Within harmonic transition-state theory on optB88-vdW//rev-vdW-DF2, the dissociation of adsorbed Al(CH3)2Cl into adsorbed Al(CH3)Cl and CH3 on Al-terminated θ-CuAl2(001) with 2.2 preadsorbed acetylacetonate ligands per nm² (1.83 nm² cell, acac: acetylacetonate) (remark: the same calculation in rev-vdW-DF2 missed its lab check on clean surfaces' barriers; the surface itself rearranges; the layer has a lower arrangement that the search missed; may be too fast, as any rise to the separated fragments isn't counted) is found to have a log10 of the forward rate constant in s⁻¹ at 200 °C of 2.3, a log10 of the forward rate constant in s⁻¹ at 300 °C of 4.0 and a log10 of the forward rate constant in s⁻¹ at 400 °C of 5.2. a shorted capacitor of wurtzite Al0.67Sc0.33N (0001) between Al(111) electrodes (8 cation planes thick, ordered alloy with zigzag chains of the rarer cation, fcc Al strained to fit the film, abrupt single-domain model, with 1/3 N removed for each outermost cation at its top interface, polarized toward the top interface, at the interface that the polarization points away from) was studied in r²SCAN+rVV10 (remark: not checked against measurements; an electrode reconstructed), where its areal density of N(film)–Al(electrode) contacts equals 10.9 per nm², its minimum N(film)–Al(electrode) interatomic distance d_min equals 1.93 Å, its interatomic distance averaged over N(film)···Al(electrode) contacts equals 1.95 Å, its areal density of Sc(film)–Al(electrode) contacts equals 14.5 per nm², its minimum Sc(film)–Al(electrode) interatomic distance d_min equals 2.95 Å and its interatomic distance averaged over Sc(film)···Al(electrode) contacts equals 3.24 Å. an interstitial O2 molecule in amorphous In-Ga oxide (In:Ga = 1:5) (at a site beside a void where it rests at charge 0 as a triplet O2 molecule, with O bonded to no metal, and O bonded to no metal) was studied in HSE06 (relaxed in HSE06) (remark: a learned potential made the glass; not checked against measurements, and a related check on crystals missed; one site in one model; includes a lasting rearrangement of the glass), where its transition level ε(2−/0) measured down from the CBM equals 0.79 eV, its transition level ε(−/0) measured down from the CBM equals 0.98 eV and its transition level ε(2−/−) measured down from the CBM equals 0.60 eV. Diffusion of Ru-site Mg via Ru vacancies in hexagonal close-packed ruthenium (path: the lowest for long-range travel) was studied in RPBE (remark: a rival form or path lies close; the same calculation in PBEsol missed its lab check), where its activation volume for migration (positive when the barrier increases with pressure) equals 1.8 Å3, its strain derivative of the migration barrier for biaxial strain in the (001) plane (tensile positive) equals -61 meV/%, its (∂E_m/∂ε)_min over orientations, uniaxial stress along [100], tension positive equals -49 meV/% and its upper limit over orientations of the slope of hopping barrier versus tensile strain, uniaxial loading along [100] equals 30 meV/%. Within r²SCAN-D4//ωB97X-D3(BJ), the reactant complex of the gas-phase abstraction Ni(dmap)2 + H → Ni(CH3N(CH3)CHCH(CH3)O)(dmap) + H2 (doublet; dmap: 1-dimethylamino-2-propoxide) (remark: not checked against measurements) is found to have an enthalpy relative to the separated reactants at 298 K of -114.8 kJ/mol. the Σ51(551) symmetric tilt grain boundary with a [1-10] rotation axis in fcc Ag was studied in r2SCAN, where its largest interstitial void radius, measured to the nearest nucleus equals 2.28 Å. Within r²SCAN+rVV10, WF6 on β-Si3N4(0001) with surface coverages of 6.0 OH/nm² and 6.0 NH/nm² (adsorbed as the whole molecule, 0.67 per square nanometre) (remark: the surface is metastable, as it has a lower form; a bond of the surface opens) is found to have a surface preparation energy (distortion to the adsorption geometry) of 1.68 eV, an E_def(adsorbate) of 2.50 eV, a ΔE_int of the deformed adsorbate and slab of -4.89 eV and an E_c^nl contribution to E_ads of -0.37 eV. A Cl atom (in ClMoO2; bonded to Mo) of reacted MoO2Cl2 (split into ClMoO2 (on In and O) and Cl (on In)) on In2O3(111) (bixbyite, clean surface) (θ = 0.56 nm⁻²) was studied in r²SCAN on r²SCAN+rVV10 geometries (remark: other products may be lower), where its ground-state Bader charge of Cl equals -0.48 e, its final-state partial charge on Cl from Bader analysis, including the charge of the core hole equals 0.14 e and its increase in the adsorbate's Bader electron population with the core hole (an overestimate of the charge transfer) equals 0.29. W on Ta's site in amorphous Ru50Ta50 (mean over sites) was studied in RPBE on r²SCAN geometries (remark: not checked against measurements; a learned potential made the glass; only 2 sites gave a value; sites were chosen for an easy hop of the host's atom), where its migration barrier into a neighboring Ta vacancy equals 1.27 eV. the gas-phase dissociative electron attachment e⁻ + GaMe2(SMe) → GaMe2 + SMe⁻ was studied in PBE0-D3(BJ)//ωB97X-D3(BJ) (remark: not checked against measurements), where its thermochemical onset at 0 K equals 1.82 eV. gas-phase CH3CHF fragmentation yielding CHF and CH3 (parent molecule: 1-fluoroethyl radical) was studied in ωB97M-V//ωB97X-D3(BJ) (remark: not checked against measurements), where its 0 K bond dissociation energy equals 3.75 eV. Within PBEsol, the band of the symmetric Si-Cl stretch of Cl bonded to Si (one mode per cell) at the reacting site after the step SiH2Cl2(g) → SiHCl2* + H* (at two bonded surface atoms (bare Ge and bare Ge)) on otherwise hydrogen-terminated Ge(110) surface (1.4 nm² surface cell) (remark: not checked against measurements; the product may have lower forms) is found to have an out-of-plane IR intensity per cell of 35 km/mol.